| formula | symmetry | method | result |
|---|---|---|---|
| VNi2AgSe4 | No. 111 | r²SCAN | shortest Ni–Se bond length 2.33 Å; shortest V–Se bond length 2.35 Å; shortest Ag–Se bond length 2.63 Å |
| Al3NiY4 | No. 123 | r²SCAN | shortest Y–Ni bond length 2.96 Å; shortest Y–Al bond length 3.11 Å |
| UPa2LiO8 | No. 22 | r²SCAN | shortest U–O bond length 2.17 Å; shortest Pa–O bond length 2.22 Å; shortest Li–O bond length 2.37 Å |
| Ga4NiCoSc2 | No. 38 | r²SCAN | shortest Co–Ga bond length 2.42 Å; shortest Ni–Ga bond length 2.42 Å; shortest Sc–Co bond length 2.63 Å; shortest Sc–Ni bond length 2.66 Å |
| K2SiCl6 | No. 225 | r2SCAN+rVV10 | shortest Si–Cl bond length 2.22 Å; shortest K–Cl bond length 3.37 Å |
| Fe5TaTi4 | No. 123 | r²SCAN | shortest Ti–Fe bond length 2.55 Å; shortest Ta–Fe bond length 2.62 Å |
| ZnNiYSi2 | No. 119 | r²SCAN | nearest-neighbour spacing d(Si–Si) 2.36 Å; shortest Ni–Si bond length 2.38 Å; shortest Zn–Si bond length 2.38 Å; shortest Y–Si bond length 3.03 Å |
| Zn5Pt2La | No. 71 | r²SCAN | shortest Pt–Zn bond length 2.50 Å; shortest La–Pt bond length 3.11 Å |
| AuK2O2 | No. 139 | r²SCAN | shortest Au–O bond length 1.92 Å; shortest K–O bond length 2.68 Å |
| Al2Y2GeSi | No. 38 | r²SCAN | shortest Al–Si bond length 2.66 Å; shortest Al–Ge bond length 2.71 Å; shortest Y–Si bond length 2.93 Å; shortest Y–Ge bond length 2.94 Å |
| V2KBr6 | No. 12 | r2SCAN+U+rVV10 | shortest V–Br bond length 2.58 Å; shortest K–Br bond length 3.21 Å |
| Sr3Ag3Sn | C2/m | r²SCAN | nearest-neighbour spacing d(Ag–Ag) 2.76 Å; shortest Ag–Sn bond length 2.76 Å; shortest Sr–Ag bond length 3.36 Å |
| C15H9NO4S | No. 2 | r2SCAN+rVV10 | shortest H–N bond length 1.02 Å; shortest H–O bond length 1.02 Å; shortest C–H bond length 1.08 Å; shortest C–O bond length 1.21 Å; shortest C–N bond length 1.37 Å; nearest-neighbour spacing d(C–C) 1.38 Å |
| PbBa4Br10 | No. 71 | r2SCAN+rVV10 | shortest Pb–Br bond length 3.18 Å; shortest Ba–Br bond length 3.29 Å |
| Ga2Ni4Sr | No. 140 | r²SCAN | nearest-neighbour spacing d(Ni–Ni) 2.37 Å; shortest Ni–Ga bond length 2.48 Å; shortest Sr–Ni bond length 2.99 Å |
| Rh3Fe2V | No. 65 | r²SCAN | shortest Fe–Rh bond length 2.57 Å; shortest V–Rh bond length 2.58 Å |